Si–N bond cleavage by aqueous HF2⁻ in the silicon nitride cluster model SiF3-NHSiH3 (no further explicit waters, etchant at 1 mol/L, associative path) was studied in B3LYP-D4/C-PCM (remark: this method missed its lab check; with so few waters the separated reactants lie too high, so the etchant seems too reactive; ωB97M-V's Si-N barriers are far below those from measured etch rates), where its G(top) − G(bottom) at 25 °C for the two points that set the ωB97M-V barrier equals 39.7 kJ/mol. Within HSE06 on r²SCAN geometries, an In atom (bonded to 6 O; 2.76 Å from the defect) at interstitial H (charge -1; as a hydroxyl; nearest metals In at 2.6 Å, In at 2.6 Å, In at 2.6 Å, In at 2.8 Å and In at 3.1 Å) in amorphous ternary oxide containing indium and gallium in a mole ratio of 3 to 1 (remark: such values missed their lab check, which had only other elements; a learned potential made the glass; it may ionize in a larger cell; metals trap two of the electrons, and in HSE06 such forms are almost never as stable as charge +1; includes a lasting rearrangement of the glass; the sign means little, as η is near 1) is found to have an indium-115 quadrupolar coupling C_Q of 135 MHz. Hf(MeCp)2Me(OMe) adsorbed on bare β-Mo2N(001) (coverage 0.69 × 10¹⁴ cm⁻², molecular state) was studied in r²SCAN+rVV10 (remark: partly dissociated, with a bond stretched by over 18%; the surface is metastable, as it has a lower form; at best metastable, as a reacted form is lower in r2SCAN+rVV10), where its largest change in C-C bond length on adsorption equals 0.078 Å. Within r²SCAN+rVV10, a surface Ti atom (bonded to 2 O and 3 N, and to O of the adsorbate; 1.1 Å below the adsorbate-free surface's top heavy atom; one of 3 alike) beside reacted butanal (turned into C4H9O2 (with OH from the slab, on Ti)) on (111)-oriented TiN with O on every N site of the next growth layer and H attached to one of every three such O atoms (adsorption density 1.08 nm⁻²) (remark: an idealized termination; other products may be lower) is found to have a shortest Ti–O bond length of 1.97 Å, a maximum bond distance r_max(Ti–O) of 2.01 Å, a shortest Ti–N bond length of 2.06 Å, a maximum bond distance r_max(Ti–N) of 2.12 Å and a Ti–O(ads) bond length of 2.14 Å. an isolated neutral O–Ne atom pair (lowest-energy state found, separate α and β spatial orbitals) was studied in scalar-relativistic ωB97M-V (remark: unlike r2SCAN's), where its net number of unpaired electrons at 0.45 Å equals 2 and its net number of unpaired electrons at 1.5 Å equals 0.00. Within LAK on r²SCAN geometries, an O atom (bonded to 3 In and 1 Zn at 2.10 to 2.19 Å) in amorphous oxide with a metal composition of In:Ga:Zn = 2:2:1 (quenched structure 8, no defects) (remark: such values missed their lab check; a learned potential made the glass) is found to have a ¹⁷O quadrupolar coupling constant C_Q of 1.33 MHz. Within RPBE//r²SCAN+rVV10, the etch step (*Si)2(*SiCl)GeCl + HCl(g) → (*Si)2GeCl2 + *SiHCl (HCl breaking the Ge-Si dimer bond) on Si0.5Ge0.5(100)-(2×1), with one Cl on each dimer atom (four-coordinate germanium site, initial bond distances 2.16 Å to chlorine and 2.40, 2.41 and 2.46 Å to silicon, 1.22 nm² cell) (remark: r2SCAN+rVV10 missed its lab check on barriers; one random arrangement of the alloy) is found to have an activation energy Ea, referenced to the adsorbed state of 2.22 eV, an ETS − E_separated reactants of 2.26 eV, a barrier height for the reverse reaction of 1.17 eV and an overall activation energy, taken as the largest climb from any state to a later one of 2.26 eV. the gas-phase dissociative ionization e⁻ + ZrCl3(NEt2) → ZrCl2(NEt2)⁺ (rearranged) + Cl + 2 e⁻ was studied in r²SCAN-D4//ωB97X-D3(BJ) (remark: not checked against measurements), where its thermochemical reaction threshold ΔE(0 K) equals 11.49 eV.